{"formula": "Na2GaSb", "sg": "Fm-3m", "xc": "r²SCAN", "magnetic moment per atom [μ_B/atom]": 0.0}